[PBEsol+DMFT] Fe4CoGa2 [R-3m]: largest lasting moment of a d shell in the paramagnet = 2.061 μB, largest instantaneous moment of a d shell = 2.466 μB
[PBEsol+DMFT] Mn23C6 [Fm-3m, #225]: largest lasting moment of a d shell in the paramagnet = 1.103 μB, largest instantaneous moment of a d shell = 2.302 μB
[PBEsol+DMFT] L12 CrPt3 [Pm-3m]: largest lasting moment of a d shell in the paramagnet = 3.513 μB, largest instantaneous moment of a d shell = 3.760 μB
[PBEsol+DMFT] Na2ScCrO4 [P2/m]: largest lasting moment of a d shell in the paramagnet = 2.931 μB, largest instantaneous moment of a d shell = 3.070 μB
[PBEsol+DMFT] tetragonal Heusler FeRh2Sn, (100) surface plane, 8.2 Å slab: largest lasting moment of a d shell in the paramagnet = 2.944 μB, largest instantaneous moment of a d shell = 3.043 μB
[PBEsol+DMFT] Ir2CoNi [I-4m2, #119], (100) surface plane, 5.4 Å slab: largest lasting moment of a d shell in the paramagnet = 1.136 μB, largest instantaneous moment of a d shell = 1.742 μB, mass enhancement of the quasiparticles = 1.880
[PBEsol+DMFT] TiVSn2S8 [C2/m, #12]: largest lasting moment of a d shell in the paramagnet = 1.081 μB, largest instantaneous moment of a d shell = 1.907 μB
[PBEsol+DMFT] dinickel orthosilicate spinel, Ni-site Cd, site fraction 1/8: largest lasting moment of a d shell in the paramagnet = 1.886 μB, largest instantaneous moment of a d shell = 1.916 μB
[PBEsol+DMFT] HfTiSSe3 [P3m1, #156], Se-site As (site 6 of 6), site fraction 1/18: largest lasting moment of a d shell in the paramagnet = 0.051 μB, largest instantaneous moment of a d shell = 1.463 μB
[PBEsol+DMFT] WMnFeAl [F-43m, #216], (110) surface plane, 6.2 Å slab: largest lasting moment of a d shell in the paramagnet = 2.141 μB, largest instantaneous moment of a d shell = 2.744 μB
[PBEsol+DMFT] RhAl2 [Fm-3m, #225]: largest lasting moment of a d shell in the paramagnet = 0.047 μB, largest instantaneous moment of a d shell = 1.062 μB, mass enhancement of the quasiparticles = 1.026
[PBEsol+DMFT] MnCo2Ga3 [P4/mmm, #123], (110) surface plane, 5.9 Å slab: largest lasting moment of a d shell in the paramagnet = 3.162 μB, largest instantaneous moment of a d shell = 3.391 μB
[PBEsol+DMFT] CsFeF4 [Pbcm, #57], Fe-site Co, x_Co = 25% (remark: not the ground state): largest lasting moment of a d shell in the paramagnet = 4.797 μB, largest instantaneous moment of a d shell = 4.815 μB
[PBEsol+DMFT] NaRuPb2O6 [P21/c], (001) surface, 16.1 Å film: largest lasting moment of a d shell in the paramagnet = 1.223 μB, largest instantaneous moment of a d shell = 1.938 μB
[PBEsol+DMFT] Mn3GaVSe8 [R3m, #160]: largest lasting moment of a d shell in the paramagnet = 3.598 μB, largest instantaneous moment of a d shell = 3.772 μB
[PBEsol+DMFT] MgCo6GaC2 [Fm-3m, #225], neutral Ga monovacancy, 40-atom supercell: largest lasting moment of a d shell in the paramagnet = 0.450 μB, largest instantaneous moment of a d shell = 1.471 μB